Relaxed structures from a DFT study of these cases:
- Ag in place of one Si atom in the top plane of the Si-terminated C49-TiSi2(021) surface; axes a < c < b
- Ag in place of one Si atom 0.3 Å below the Si-terminated C49-TiSi2(021) surface; axes a < c < b
- Ag in place of one Si atom 5.1 Å below the Si-terminated C49-TiSi2(021) surface; axes a < c < b
- Ag in place of one Si atom 5.4 Å below the Si-terminated C49-TiSi2(021) surface; axes a < c < b

They can include metastable forms, forms that only their symmetry keeps from distorting, and reference structures, such as a clean host or a free molecule. Many lattices were held, and may come from another functional. Learned potentials proposed many of the starting structures, and made any amorphous part.

A slab (1 Ag, 47 Si and 24 Ti atoms), relaxed in rev-vdW-DF2 with the first 24 atoms held:
72
Lattice="9.3262 0 0 -3.2944 8.7249 0 0 0 25.3" pbc="T T F"
Si 5.663 0.383 5.5
Si 7.674 3.291 5.5
Si 0.358 6.2 5.5
Si 3.088 2.163 5.871
Si 5.099 5.072 5.871
Si -2.217 7.98 5.871
Ti 8.273 0.728 6.526
Ti 0.958 3.636 6.526
Ti 2.968 6.545 6.526
Ti 5.544 2.615 6.798
Ti -1.771 5.523 6.798
Ti 0.239 8.431 6.798
Si 1.403 1.179 7.454
Si 3.414 4.087 7.454
Si 5.425 6.996 7.454
Si 6.144 0.051 7.824
Si 8.154 2.959 7.824
Si 0.839 5.868 7.824
Si 4.296 1.328 8.66
Si 6.307 4.237 8.66
Si -1.009 7.145 8.66
Si 9.037 0.2 9.031
Si 1.721 3.109 9.031
Si 3.732 6.017 9.031
Ti 6.914 1.668 9.702
Ti -0.402 4.575 9.702
Ti 1.61 7.483 9.699
Ti 2.173 0.647 10.005
Ti 4.189 3.555 10.005
Ti 6.196 6.459 10.005
Si 0.046 2.117 10.631
Si 2.06 5.024 10.635
Si 4.07 7.931 10.635
Si 4.779 0.998 10.985
Si 6.785 3.906 10.988
Si -0.53 6.81 10.985
Si 2.949 2.265 11.861
Si 4.957 5.17 11.866
Si -2.361 8.074 11.86
Si 7.669 1.146 12.228
Si 0.353 4.054 12.228
Si 2.37 6.958 12.235
Ti 0.249 8.424 12.825
Ti 5.546 2.615 12.852
Ti -1.772 5.521 12.852
Ti 0.809 1.59 13.133
Ti 2.829 4.502 13.148
Ti 4.83 7.396 13.148
Si 6.001 0.156 13.809
Si 8 3.066 13.827
Si 0.69 5.964 13.809
Si 3.474 1.86 14.183
Si 5.479 4.809 14.213
Si -1.797 7.726 14.183
Si 8.952 0.279 14.992
Si 1.617 3.16 14.992
Si 3.657 6.069 15.111
Si 6.286 2.105 15.489
Si -1.032 5.009 15.489
Si 1 7.906 15.471
Ti 2.128 0.678 16.008
Ti 4.133 3.506 15.957
Ti 6.223 6.529 15.957
Ti 1.449 5.403 16.225
Ti 3.499 8.369 16.225
Ti -0.525 2.512 16.293
Si 4.692 1.042 17.013
Si 6.663 3.99 17.048
Si -0.601 6.876 17.013
Si 9.13 0.059 17.323
Si 1.886 3.071 17.323
Ag 4.215 5.684 17.709

A slab (1 Ag, 47 Si and 24 Ti atoms), relaxed in rev-vdW-DF2 with the first 24 atoms held:
72
Lattice="9.3262 0 0 -3.2944 8.7249 0 0 0 25.3" pbc="T T F"
Si 5.663 0.383 5.5
Si 7.674 3.291 5.5
Si 0.358 6.2 5.5
Si 3.088 2.163 5.871
Si 5.099 5.072 5.871
Si -2.217 7.98 5.871
Ti 8.273 0.728 6.526
Ti 0.958 3.636 6.526
Ti 2.968 6.545 6.526
Ti 5.544 2.615 6.798
Ti -1.771 5.523 6.798
Ti 0.239 8.431 6.798
Si 1.403 1.179 7.454
Si 3.414 4.087 7.454
Si 5.425 6.996 7.454
Si 6.144 0.051 7.824
Si 8.154 2.959 7.824
Si 0.839 5.868 7.824
Si 4.296 1.328 8.66
Si 6.307 4.237 8.66
Si -1.009 7.145 8.66
Si 9.037 0.2 9.031
Si 1.721 3.109 9.031
Si 3.732 6.017 9.031
Ti 6.915 1.667 9.704
Ti -0.4 4.575 9.704
Ti 1.61 7.484 9.702
Ti 2.174 0.646 10.01
Ti 4.188 3.557 10.004
Ti 6.195 6.459 10.004
Si 0.048 2.116 10.63
Si 2.061 5.025 10.635
Si 4.069 7.93 10.635
Si 4.779 1.001 10.985
Si 6.785 3.906 10.988
Si -0.532 6.809 10.985
Si 2.951 2.272 11.861
Si 4.955 5.172 11.861
Si -2.366 8.07 11.861
Si 7.672 1.146 12.224
Si 0.354 4.051 12.223
Si 2.368 6.959 12.234
Ti 0.239 8.432 12.827
Ti 5.547 2.616 12.851
Ti -1.772 5.52 12.851
Ti 0.812 1.588 13.135
Ti 2.838 4.511 13.157
Ti 4.825 7.385 13.157
Si 6.011 0.156 13.801
Si 8.001 3.065 13.816
Si 0.694 5.955 13.801
Si 3.476 1.883 14.187
Si 5.46 4.823 14.201
Si -1.817 7.716 14.187
Si 8.943 0.272 14.979
Si 1.621 3.171 14.979
Si 3.695 6.043 15.229
Si 0.983 7.917 15.382
Si 6.293 2.107 15.49
Si -1.032 5.003 15.49
Ti 2.114 0.688 15.986
Ti 4.147 3.546 15.991
Ti 6.19 6.502 15.991
Ti 1.441 5.418 16.227
Ti 3.483 8.372 16.227
Ti -0.519 2.509 16.27
Si 4.634 1.069 16.965
Si 6.675 3.982 17.023
Si -0.647 6.921 16.965
Si 9.108 0.074 17.302
Si 1.864 3.087 17.303
Ag 1.558 7.522 18.257

A slab (1 Ag, 47 Si and 24 Ti atoms), relaxed in rev-vdW-DF2 with the first 24 atoms held:
72
Lattice="9.3262 0 0 -3.2944 8.7249 0 0 0 25.3" pbc="T T F"
Si 5.663 0.383 5.5
Si 7.674 3.291 5.5
Si 0.358 6.2 5.5
Si 3.088 2.163 5.871
Si 5.099 5.072 5.871
Si -2.217 7.98 5.871
Ti 8.273 0.728 6.526
Ti 0.958 3.636 6.526
Ti 2.968 6.545 6.526
Ti 5.544 2.615 6.798
Ti -1.771 5.523 6.798
Ti 0.239 8.431 6.798
Si 1.403 1.179 7.454
Si 3.414 4.087 7.454
Si 5.425 6.996 7.454
Si 6.144 0.051 7.824
Si 8.154 2.959 7.824
Si 0.839 5.868 7.824
Si 4.296 1.328 8.66
Si 6.307 4.237 8.66
Si -1.009 7.145 8.66
Si 9.037 0.2 9.031
Si 1.721 3.109 9.031
Si 3.732 6.017 9.031
Ti 6.911 1.67 9.701
Ti -0.406 4.579 9.701
Ti 1.605 7.486 9.701
Ti 2.174 0.648 10.003
Ti 4.183 3.554 10.003
Ti 6.191 6.465 10.003
Si 0.046 2.12 10.635
Si 2.054 5.024 10.635
Si 4.061 7.939 10.63
Si 4.779 0.994 10.991
Si 6.788 3.902 10.989
Si -0.526 6.813 10.989
Si 2.958 2.253 11.866
Si 4.959 5.17 11.853
Si -2.359 8.076 11.853
Si 7.662 1.154 12.225
Si 0.356 4.052 12.231
Si 2.354 6.966 12.225
Ti -1.755 5.511 12.846
Ti 5.546 2.616 12.857
Ti 0.239 8.429 12.857
Ti 0.814 1.59 13.129
Ti 2.821 4.494 13.129
Ti 4.812 7.419 13.121
Si 5.97 0.171 13.834
Si 8 3.059 13.842
Si 0.691 5.977 13.842
Si 3.461 1.906 14.209
Si 5.504 4.835 14.173
Si -1.852 7.684 14.173
Si 8.901 0.27 14.966
Si 1.625 3.175 15.017
Si 3.619 6.119 14.966
Si 6.282 2.096 15.491
Si -1.024 5.006 15.509
Si 0.985 7.924 15.491
Ti 2.03 0.618 15.938
Ti 4.16 3.699 15.939
Ti 6.149 6.495 15.99
Ti 3.505 8.322 16.241
Ti -0.507 2.515 16.286
Ti 1.489 5.403 16.286
Si 6.683 3.928 17.048
Si -0.588 6.903 17.048
Si 9.142 0.098 17.29
Ag 4.344 1.294 17.289
Si 1.971 2.936 17.345
Si 3.864 5.954 17.29

A slab (1 Ag, 47 Si and 24 Ti atoms), relaxed in rev-vdW-DF2 with the first 24 atoms held:
72
Lattice="9.3262 0 0 -3.2944 8.7249 0 0 0 25.3" pbc="T T F"
Si 5.663 0.383 5.5
Si 7.674 3.291 5.5
Si 0.358 6.2 5.5
Si 3.088 2.163 5.871
Si 5.099 5.072 5.871
Si -2.217 7.98 5.871
Ti 8.273 0.728 6.526
Ti 0.958 3.636 6.526
Ti 2.968 6.545 6.526
Ti 5.544 2.615 6.798
Ti -1.771 5.523 6.798
Ti 0.239 8.431 6.798
Si 1.403 1.179 7.454
Si 3.414 4.087 7.454
Si 5.425 6.996 7.454
Si 6.144 0.051 7.824
Si 8.154 2.959 7.824
Si 0.839 5.868 7.824
Si 4.296 1.328 8.66
Si 6.307 4.237 8.66
Si -1.009 7.145 8.66
Si 9.037 0.2 9.031
Si 1.721 3.109 9.031
Si 3.732 6.017 9.031
Ti 6.902 1.676 9.599
Ti -0.41 4.593 9.696
Ti 1.59 7.486 9.696
Ti 2.181 0.649 10.001
Ti 4.185 3.554 9.996
Ti 6.195 6.455 10.001
Si 0.067 2.129 10.623
Si 2.051 5.03 10.638
Si 4.064 7.911 10.623
Si 4.844 1.005 11.018
Si 6.803 3.838 11.018
Si -0.559 6.834 10.995
Si 2.982 2.26 11.874
Si 4.971 5.137 11.874
Si -2.42 8.121 11.863
Ag 7.639 1.166 12.204
Si 0.325 4.06 12.229
Si 2.348 6.987 12.229
Ti 5.463 2.671 12.926
Ti -1.792 5.544 12.858
Ti 0.212 8.443 12.858
Ti 0.881 1.639 13.17
Ti 2.797 4.514 13.153
Ti 4.81 7.321 13.17
Si 5.965 0.164 13.848
Si 7.986 3.087 13.849
Si 0.663 5.989 13.823
Si 3.447 1.907 14.24
Si 5.465 4.827 14.24
Si -1.879 7.746 14.203
Si 8.857 0.324 14.954
Si 1.6 3.208 15.031
Si 3.596 6.095 15.03
Si 6.253 2.124 15.507
Si -1.07 5.037 15.485
Si 0.941 7.947 15.485
Ti 2.072 0.7 16.02
Ti 4.11 3.606 16.037
Ti 6.109 6.539 16.02
Ti -0.564 2.55 16.329
Ti 1.437 5.454 16.305
Ti 3.447 8.352 16.329
Si -0.654 6.899 17.05
Si 4.647 1.081 17.06
Si 6.663 3.996 17.06
Si 9.112 0.148 17.29
Si 1.809 3.057 17.348
Si 3.811 5.953 17.347

A slab (1 Ag, 47 Si and 24 Ti atoms), relaxed in rev-vdW-DF2 with the first 24 atoms held:
72
Lattice="9.3262 0 0 -3.2944 8.7249 0 0 0 25.3" pbc="T T F"
Si 5.663 0.383 5.5
Si 7.674 3.291 5.5
Si 0.358 6.2 5.5
Si 3.088 2.163 5.871
Si 5.099 5.072 5.871
Si -2.217 7.98 5.871
Ti 8.273 0.728 6.526
Ti 0.958 3.636 6.526
Ti 2.968 6.545 6.526
Ti 5.544 2.615 6.798
Ti -1.771 5.523 6.798
Ti 0.239 8.431 6.798
Si 1.403 1.179 7.454
Si 3.414 4.087 7.454
Si 5.425 6.996 7.454
Si 6.144 0.051 7.824
Si 8.154 2.959 7.824
Si 0.839 5.868 7.824
Si 4.296 1.328 8.66
Si 6.307 4.237 8.66
Si -1.009 7.145 8.66
Si 9.037 0.2 9.031
Si 1.721 3.109 9.031
Si 3.732 6.017 9.031
Ti 6.91 1.67 9.714
Ti -0.411 4.586 9.707
Ti 1.596 7.489 9.707
Ti 2.23 0.687 9.929
Ti 6.176 6.396 9.929
Ti 4.175 3.561 10.021
Si 2.041 5.036 10.643
Si 0.061 2.095 10.671
Si 4.093 7.928 10.671
Si 4.77 1.009 11.003
Si 6.773 3.906 11.003
Si -0.594 6.858 10.983
Ag -2.498 8.174 11.841
Si 2.914 2.243 11.89
Si 4.963 5.207 11.89
Si 0.319 4.091 12.245
Si 2.317 6.981 12.244
Si 7.666 1.147 12.264
Ti 5.509 2.639 12.877
Ti -1.806 5.522 12.883
Ti 0.228 8.464 12.883
Ti 2.798 4.513 13.159
Ti 0.778 1.717 13.254
Ti 4.7 7.39 13.254
Si 0.639 6.005 13.837
Si 5.956 0.176 13.852
Si 7.97 3.091 13.852
Si 3.438 1.927 14.249
Si 5.443 4.828 14.248
Si -1.897 7.759 14.227
Si 8.895 0.298 15.043
Si 1.602 3.241 15.064
Si 3.565 6.082 15.064
Si 6.243 2.131 15.512
Si -1.086 5.056 15.507
Si 0.919 7.955 15.507
Ti 2.071 0.717 16.059
Ti 4.095 3.616 16.063
Ti 6.093 6.535 16.059
Ti -0.573 2.555 16.322
Ti 1.413 5.47 16.349
Ti 3.439 8.358 16.322
Si 4.645 1.084 17.066
Si 6.658 3.996 17.066
Si -0.674 6.913 17.071
Si 9.09 0.163 17.371
Si 1.794 3.069 17.377
Si 3.795 5.963 17.377
